Computed values

Crystal	System	Functional	Remark	Result
gaseous Hf(EtCp)(NMe2)3	name: tris(dimethylamido)(ethylcyclopentadienyl)hafnium	G0W0@ωB97X-D3(BJ)//ωB97X-D3(BJ)	not checked against measurements	vertical ionization energy from occupied level 1 (counted from the HOMO, degenerate levels as one) 7.3 eV; vertical ionization energy from occupied level 2 (counted from the HOMO, degenerate levels as one) 7.9 eV; vertical ionization energy from occupied level 3 (counted from the HOMO, degenerate levels as one) 8.0 eV; vertical ionization energy from occupied level 4 (counted from the HOMO, degenerate levels as one) 8.8 eV; vertical ionization energy from occupied level 5 (counted from the HOMO, degenerate levels as one) 10.8 eV; vertical ionization energy from occupied level 6 (counted from the HOMO, degenerate levels as one) 10.9 eV
gaseous MoO2MeCl	name: chloro(methyl)dioxomolybdenum	G0W0@ωB97X-D3(BJ)//ωB97X-D3(BJ)	not checked against measurements	vertical ionization energy from occupied level 1 (counted from the HOMO, degenerate levels as one) 11.5 eV; vertical ionization energy from occupied level 2 (counted from the HOMO, degenerate levels as one) 11.8 eV; vertical ionization energy from occupied level 3 (counted from the HOMO, degenerate levels as one) 12.3 eV; vertical ionization energy from occupied level 4 (counted from the HOMO, degenerate levels as one) 12.3 eV; vertical ionization energy from occupied level 5 (counted from the HOMO, degenerate levels as one) 12.9 eV; vertical ionization energy from occupied level 6 (counted from the HOMO, degenerate levels as one) 13.6 eV
gaseous SiF2Cl2	name: dichlorodifluorosilane	G0W0@ωB97X-D3(BJ)//ωB97X-D3(BJ)	-	vertical ionization energy from occupied level 1 (counted from the HOMO, degenerate levels as one) 12.7 eV; vertical ionization energy from occupied level 2 (counted from the HOMO, degenerate levels as one) 13.0 eV; vertical ionization energy from occupied level 3 (counted from the HOMO, degenerate levels as one) 13.5 eV; vertical ionization energy from occupied level 4 (counted from the HOMO, degenerate levels as one) 13.7 eV; vertical ionization energy from occupied level 5 (counted from the HOMO, degenerate levels as one) 14.7 eV; vertical ionization energy from occupied level 6 (counted from the HOMO, degenerate levels as one) 16.1 eV
gaseous Mg(NH2)2	name: diamidomagnesium	G0W0@ωB97X-D3(BJ)//ωB97X-D3(BJ)	-	vertical ionization energy from occupied level 1 (counted from the HOMO, degenerate levels as one) 8.9 eV
gaseous IrF2(OH)	name: difluoro(hydroxo)iridium	G0W0@ωB97X-D3(BJ)//ωB97X-D3(BJ)	not checked against measurements	vertical ionization energy from occupied level 1 (counted from the HOMO, degenerate levels as one) 10.2 eV; vertical ionization energy from occupied level 2 (counted from the HOMO, degenerate levels as one) 10.4 eV; vertical ionization energy from occupied level 3 (counted from the HOMO, degenerate levels as one) 10.5 eV; vertical ionization energy from occupied level 4 (counted from the HOMO, degenerate levels as one) 10.9 eV; vertical ionization energy from occupied level 5 (counted from the HOMO, degenerate levels as one) 11.1 eV; vertical ionization energy from occupied level 6 (counted from the HOMO, degenerate levels as one) 11.3 eV
gaseous GaH2Et	name: ethyldihydridogallium	G0W0@ωB97X-D3(BJ)//ωB97X-D3(BJ)	-	vertical ionization energy from occupied level 1 (counted from the HOMO, degenerate levels as one) 10.0 eV
gaseous TaCl4(OMe)	name: tetrachloro(methoxo)tantalum	G0W0@ωB97X-D3(BJ)//ωB97X-D3(BJ)	not checked against measurements	vertical ionization energy from occupied level 1 (counted from the HOMO, degenerate levels as one) 11.1 eV; vertical ionization energy from occupied level 2 (counted from the HOMO, degenerate levels as one) 11.6 eV; vertical ionization energy from occupied level 3 (counted from the HOMO, degenerate levels as one) 11.9 eV; vertical ionization energy from occupied level 4 (counted from the HOMO, degenerate levels as one) 12.0 eV; vertical ionization energy from occupied level 5 (counted from the HOMO, degenerate levels as one) 12.8 eV; vertical ionization energy from occupied level 6 (counted from the HOMO, degenerate levels as one) 13.1 eV
gaseous AsHPh	name: hydrido(phenyl)arsenic	G0W0@ωB97X-D3(BJ)//ωB97X-D3(BJ)	not checked against measurements	vertical ionization energy from occupied level 1 (counted from the HOMO, degenerate levels as one) 7.8 eV; vertical ionization energy from occupied level 2 (counted from the HOMO, degenerate levels as one) 9.5 eV; vertical ionization energy from occupied level 3 (counted from the HOMO, degenerate levels as one) 10.0 eV; vertical ionization energy from occupied level 4 (counted from the HOMO, degenerate levels as one) 10.1 eV; vertical ionization energy from occupied level 5 (counted from the HOMO, degenerate levels as one) 10.3 eV; vertical ionization energy from occupied level 6 (counted from the HOMO, degenerate levels as one) 11.8 eV
gaseous GaCl2(OtBu)	name: (tert-butoxo)dichlorogallium	G0W0@ωB97X-D3(BJ)//ωB97X-D3(BJ)	-	vertical ionization energy from occupied level 1 (counted from the HOMO, degenerate levels as one) 10.8 eV
gaseous AuMe(PF3)	name: methyl(trifluorophosphine)gold	G0W0@ωB97X-D3(BJ)//ωB97X-D3(BJ)	not checked against measurements	vertical ionization energy from occupied level 1 (counted from the HOMO, degenerate levels as one) 9.4 eV; vertical ionization energy from occupied level 2 (counted from the HOMO, degenerate levels as one) 11.1 eV; vertical ionization energy from occupied level 3 (counted from the HOMO, degenerate levels as one) 11.5 eV; vertical ionization energy from occupied level 4 (counted from the HOMO, degenerate levels as one) 13.7 eV; vertical ionization energy from occupied level 5 (counted from the HOMO, degenerate levels as one) 15.4 eV; vertical ionization energy from occupied level 6 (counted from the HOMO, degenerate levels as one) 16.7 eV
gaseous SnF(hmds)	name: (bis(trimethylsilyl)amido)fluorotin	G0W0@ωB97X-D3(BJ)//ωB97X-D3(BJ)	-	vertical ionization energy from occupied level 1 (counted from the HOMO, degenerate levels as one) 9.3 eV
gaseous BMe2(SiMe3)	name: dimethyl(trimethylsilyl)borane	G0W0@ωB97X-D3(BJ)//ωB97X-D3(BJ)	-	vertical ionization energy from occupied level 1 (counted from the HOMO, degenerate levels as one) 9.2 eV; vertical ionization energy from occupied level 2 (counted from the HOMO, degenerate levels as one) 10.7 eV; vertical ionization energy from occupied level 3 (counted from the HOMO, degenerate levels as one) 11.5 eV; vertical ionization energy from occupied level 4 (counted from the HOMO, degenerate levels as one) 13.5 eV; vertical ionization energy from occupied level 5 (counted from the HOMO, degenerate levels as one) 13.9 eV; vertical ionization energy from occupied level 6 (counted from the HOMO, degenerate levels as one) 14.2 eV
gaseous InCpMe	name: (cyclopentadienyl)(methyl)indium	G0W0@ωB97X-D3(BJ)//ωB97X-D3(BJ)	not checked against measurements	vertical ionization energy from occupied level 1 (counted from the HOMO, degenerate levels as one) 6.7 eV; vertical ionization energy from occupied level 2 (counted from the HOMO, degenerate levels as one) 8.4 eV; vertical ionization energy from occupied level 3 (counted from the HOMO, degenerate levels as one) 8.9 eV; vertical ionization energy from occupied level 4 (counted from the HOMO, degenerate levels as one) 10.0 eV; vertical ionization energy from occupied level 5 (counted from the HOMO, degenerate levels as one) 10.9 eV; vertical ionization energy from occupied level 6 (counted from the HOMO, degenerate levels as one) 12.8 eV
gaseous Ir(OMe)2	name: dimethoxoiridium	G0W0@ωB97X-D3(BJ)//ωB97X-D3(BJ)	not checked against measurements; a ground state's spin is unsure	vertical ionization energy from occupied level 1 (counted from the HOMO, degenerate levels as one) 8.1 eV; vertical ionization energy from occupied level 2 (counted from the HOMO, degenerate levels as one) 8.2 eV; vertical ionization energy from occupied level 3 (counted from the HOMO, degenerate levels as one) 8.4 eV; vertical ionization energy from occupied level 4 (counted from the HOMO, degenerate levels as one) 8.4 eV; vertical ionization energy from occupied level 5 (counted from the HOMO, degenerate levels as one) 8.9 eV; vertical ionization energy from occupied level 6 (counted from the HOMO, degenerate levels as one) 11.2 eV
gaseous SnOF	name: fluorooxotin	G0W0@ωB97X-D3(BJ)//ωB97X-D3(BJ)	not checked against measurements	vertical ionization energy from occupied level 1 (counted from the HOMO, degenerate levels as one) 10.7 eV; vertical ionization energy from occupied level 2 (counted from the HOMO, degenerate levels as one) 11.0 eV; vertical ionization energy from occupied level 3 (counted from the HOMO, degenerate levels as one) 11.5 eV; vertical ionization energy from occupied level 4 (counted from the HOMO, degenerate levels as one) 12.4 eV; vertical ionization energy from occupied level 5 (counted from the HOMO, degenerate levels as one) 13.4 eV; vertical ionization energy from occupied level 6 (counted from the HOMO, degenerate levels as one) 13.4 eV
gaseous Rh(Me-amd)2	name: bis(N,N'-dimethylacetamidinato)rhodium	G0W0@ωB97X-D3(BJ)//ωB97X-D3(BJ)	not checked against measurements	vertical ionization energy from occupied level 1 (counted from the HOMO, degenerate levels as one) 6.7 eV; vertical ionization energy from occupied level 2 (counted from the HOMO, degenerate levels as one) 6.7 eV; vertical ionization energy from occupied level 3 (counted from the HOMO, degenerate levels as one) 6.7 eV; vertical ionization energy from occupied level 4 (counted from the HOMO, degenerate levels as one) 7.2 eV; vertical ionization energy from occupied level 5 (counted from the HOMO, degenerate levels as one) 7.2 eV; vertical ionization energy from occupied level 6 (counted from the HOMO, degenerate levels as one) 7.3 eV
gaseous GaMe(NMe2)2	name: bis(dimethylamido)(methyl)gallium	G0W0@ωB97X-D3(BJ)//ωB97X-D3(BJ)	-	vertical ionization energy from occupied level 1 (counted from the HOMO, degenerate levels as one) 7.8 eV